Calculated properties

| Formula | Case | Functional | Remark | Result |
|---|---|---|---|---|
| otherwise Cl-terminated Ge(001)-(2×1) | reaction Cl* + H* → HCl(g) (recombinative desorption) at the two atoms of one dimer (Ge-Cl and Sn-H), 2.56 nm² cell | HSE06-D3(BJ)//r2SCAN+rVV10 with a ωB97M-V cluster correction | r2SCAN+rVV10 missed its lab check on barriers | activation energy barrier (Ea) 1.73 eV; reverse activation barrier measured from the adsorbed final state 0.88 eV; overall barrier height, largest energy difference between any state and a later, higher one, counting desorption 1.73 eV |
| α-cristobalite SiO2(101) with a single-silanol density of 4.9 nm⁻² | reaction O-H* + SiH3Me → O-SiH2Me* + H2 (first ligand exchange), 1.63 nm² cell | HSE06-D3(BJ)//r2SCAN+rVV10 with a ωB97M-V cluster correction | r2SCAN+rVV10 missed its lab check on barriers | Ea (from the adsorbed state) 1.75 eV; ΔETS (vs. separated reactants) 1.39 eV; E(TS) − E(adsorbed products) 2.44 eV; largest energy rise from any state to any later state along the reaction coordinate, including product desorption 1.75 eV |
| adsorbate-free zinc-blende ZnS(110) surface | etch step SF4(g) → F (on 1 Zn) + SF3 (on 1 S and 1 Zn) (SF4 breaking its S-F bond), 1.22 nm² cell | HSE06-D3(BJ)//r2SCAN+rVV10 | not checked against measurements | intrinsic activation energy (relative to the adsorbed reactant) 1.48 eV; ΔETS (relative to the separated reactants) 0.87 eV; barrier height for the reverse reaction 0.85 eV; overall activation energy, taken as the largest climb from any state to a later one 1.48 eV |
| InP (110) surface, otherwise clean | reaction In(CH3)2* → InCH3* + CH3* (decomposition of an adsorbed fragment; the group's CH3 moves to a surface In atom that is bonded to its site, and its In atom bonds to a surface In atom that is bonded to its site) at two bonded surface atoms (In-CH3 and P-In(CH3)2), 1.47 nm² cell | ωB97M-V//r2SCAN+rVV10 | r2SCAN+rVV10 missed its lab check on barriers; the surface rearranged as it relaxed | Ea,fwd, largest local-minimum-to-saddle rise 0.73 eV; reverse activation barrier Ea(rev) 0.52 eV |